DFT results

compound & system & theory & remark & result \\
\hline
a free-standing (112) film of 8 cation layers cut from tetragonal (P42/nmc) ZrO2 & indexed on a 3.6 × 3.6 × 5.2 Å cell, with 4 H2O taken up on each face per 37 Å² cell & PBEsol on r2SCAN+rVV10 geometries & not checked against measurements & ΔE_bulk of the parent phase relative to the m-phase (P21/c) 78.7 meV per cation \\
clean Si(001)-2×1 & band of the antisymmetric Ge-Si stretch of SiH2 bonded to two Ge (one mode per cell) at the reacting site after the step SiH2(g) → SiH2* (at the two atoms of one dimer (bare Ge and bare Ge)), 2.4 nm² cell & r2SCAN+rVV10 & not checked against measurements; this method's intensities are noisy on Si and Ge, and weak ones by twofold or more; the product may have lower forms; less sure, as it couples to atoms that were held & IR intensity per cell with the field normal to the surface 0.1 km/mol \\
monoclinic HfO2(001) sandwiched between TaC(001) electrodes & O atom (bonded to 2 Hf at 1.92 to 1.96 Å with an angle of 110°; 2.4 Å into the monoclinic HfO2(001) from the electrode's outer plane) in a stack & r2SCAN ΔSCF & atoms' shifts narrowly missed their lab check; one small model of the interface; the shift's zero is unsure by a few tenths of an eV & ΔEB(O 1s) relative to the m-HfO2(001) average taken 3–5.5 Å from the metal electrode -0.94 eV \\
the aqueous cleavage of the Ge-Si bond of GeH-Si at a corner of a ten-atom cage cut from silicon and capped with H, as on a (111) face, with Si elsewhere (a cluster model of SiGe) by HF2⁻ & 3 further explicit waters, etchant at 1 mol/L, direct path with no adduct & PBE0-D3(BJ)/SMD//B3LYP-D4 & this method missed its lab check & G_rel of the reactant complex (RC) at 25 °C, with the infinitely separated reactants set to zero 29.3 kJ/mol; free-energy barrier from the separated reactants for Ge–F bond formation and Ge–Si bond cleavage with hydrogen transfer at 25 °C 178.1 kJ/mol; Gibbs energy ΔG of the post-reactive complex relative to the reactants at infinite separation (25 °C) 70.7 kJ/mol \\